At the DFT (r2SCAN) level, Ca₃Bi₂O₇ (space group Cmc2₁) shows a minimum plasma energy over polarizations of 0.09 eV, a ratio of the two largest principal plasma energies (smaller/larger) of 0.71, a fraction of incident solar radiation absorbed by a flat surface of 73 %, a daylight transmittance at a film thickness of 10 nm of 89 %, a localized surface plasmon resonance quality factor −ε1/ε2 at 633 nm of 0.00 and a reflectance R at λ = 633 nm of 10 %.
According to G0W0@r2SCAN, Pd₂Ag₂Al (space group I4/mmm) has an excited-electron lifetime at 2 eV from one-shot GW of 12.0 fs, a single-shot GW inelastic MFP of excited electrons at 2 eV of 14.6 nm, a single-shot GW inelastic MFP of excited electrons at 5 eV of 3.34 nm, a quasihole lifetime at 2 eV from one-shot GW of 16.0 fs and a hot-hole inelastic mean free path λh at 2 eV from one-shot GW of 5.5 nm.
According to r2SCAN with the gap of HSE06, with independent particles, Gd₃NSe₃ (space group Pnma) has an extinction coefficient k of the film at 365 nm of 0.65 and a film RI at 365 nm of 3.37.
At the DFT (r2SCAN) level, cubic Si₃N₄ shows a total magnetic moment per atom of 0.0 Bohr magnetons per atom.
In the lab, TbVO3 (Pnma) shows an ordered moment of 7.6 μB (for Tb, 1.5 K). At the r2SCAN+U level, TbVO₃ (space group Pnma) (remark: 4f moments left out) shows a maximum local magnetic moment of 1.48 Bohr magnetons, a magnetic polarization J of 0.00 T and a lowest energy among non-FM spin configurations, referenced to FM of -9 meV per magnetic atom.
According to r2SCAN+U, CrUO₄ (space group Pbcn) has a r2SCAN+U BTE phonon MFP at 50% thermal conductivity accumulation at room temperature of 65.7 nm and a four-phonon contribution to the total scattering rate of heat-carrying phonons at room temperature (BTE, r2SCAN+U) of 2.5 %.
According to hybrid DFT (HSE06), MgNi2F6 (space group P-31m) (remark: without scattering by spins) has an a-axis lattice thermal conductivity at room temperature (BTE, HSE06) of 10.15 W m⁻¹ K⁻¹, a bb component of the lattice thermal conductivity tensor at room temperature (BTE with HSE06 force constants) of 10.15 W m⁻¹ K⁻¹, a HSE06 lattice thermal conductivity κ_lat in the c direction at room temperature from the phonon Boltzmann equation of 7.92 W m⁻¹ K⁻¹, an isotopically pure mean κL at room temperature (HSE06, BTE) of 9.54 W m⁻¹ K⁻¹ and a κL along the highest-κL direction (BTE, HSE06, 300 K) of 10.15 W m⁻¹ K⁻¹.
At the DFT (r2SCAN) level, La₆ZnSi₂ (space group Ama2) shows a ΔHf of -0.5 eV atom⁻¹.
According to DFT (r2SCAN), Fe₉Co₇ (space group Pm3̄m) has a red-green coordinate a* minus yellow-blue coordinate b* of 1.6.
At the DFT (r2SCAN) level, LaRhP (space group I4₁md) shows a density ρ of 7.35 g/cm^3, an E_compound − E_competing phases of -20 meV atom⁻¹, an atomization energy per atom of 5.65 eV atom⁻¹ and a N(EF) of 0.50 per eV per atom.
At the vdW-DF3-opt2 level, Ba₂Zn (space group I4/mmm) shows a theoretical band gap of 0.0 eV.
According to DFT (r2SCAN), Y₂AgAl₃ (space group R3̄m) has a signed spin polarisation of the current (majority +, minority −) of 0.00 %, a min. plasma freq. over all directions of 4.42 eV, an intraband plasma frequency maximised over crystal directions of 4.85 eV, a resistivity scaling figure of merit ρ0 × λ of 13.4 10⁻¹⁶ Ω m², a ρλ along the best axis of 11.5 10⁻¹⁶ Ω m² and a product of bulk resistivity and mean free path along the least favourable axis of 14.6 10⁻¹⁶ Ω m².
At the Boltzmann equation in r2SCAN+U level, Ca2MoO4 (space group Pbca) shows a κC/(κP + κC) at room temperature (r2SCAN+U phonon BTE) of 10.89 % and an average frequency-normalised phonon broadening at room temperature at the r2SCAN+U level of 2.0 %.
At the r2SCAN+rVV10 level, Y₃NiSn₃ (space group Imm2) shows a K0 of 75 GPa.
At the r2SCAN+rVV10 level, Sc3Te3Se (space group I4132) shows a modulus of rigidity of 36 GPa and an elastic modulus (E) of 89 GPa.
At the DFT-PBEsol level, VSb₃O₇(012̄) surface (space group P1̄) shows a surface energy γ of 0.3 J/m2.
At the r2SCAN+rVV10 level, Gd4O4Se3 (space group Amm2) shows a ΔHf of -3.1 eV atom⁻¹.
According to DFT (r2SCAN), Y₂Pt₈B (space group Amm2) has a density ρ of 15.40 g/cm^3, an E_compound − E_competing phases of 32 meV atom⁻¹, an atomization energy per atom of 6.30 eV atom⁻¹ and a N(EF) of 0.40 per eV per atom.
At the r2SCAN+rVV10 level, Cs₂WO₄ (space group Pnma) shows a ΔHf of -2.4 eV atom⁻¹.
According to DFT (r2SCAN), NdRhCu (space group Pnma) has a ΔHf of -0.5 eV atom⁻¹.
According to DFT (r2SCAN), MgIrO₄ (space group P2/c) has a volume of 11 Å3/atom.
According to r2SCAN+rVV10, Rb₂SnAs₂(110) surface (space group Ibam) has a surface energy γ of 0.3 J/m2.
At the r2SCAN+rVV10 level, Pt₂GaSb (space group Pmn2₁) (remark: with spin-orbit coupling) shows an E_compound − E_competing phases of 59 meV atom⁻¹.
At the Boltzmann equation in r2SCAN+rVV10 level, Ca₂CdAs₂ (space group Cmc2₁) shows a r2SCAN BTE coherent share of κ_lat at room temperature of 8.00 %, a max-to-min anisotropy ratio of the phonon thermal conductivity at room temperature from r²SCAN BTE calculations of 1.73, a lowest directional κL at room temperature (r2SCAN, phonon BTE) of 1.53 W m⁻¹ K⁻¹, a mean phonon Γ/ω at room temperature (r2SCAN BTE) of 2.20 % and an average κ_lat (r2SCAN+vdW, 300 K) of 1.99 W m⁻¹ K⁻¹.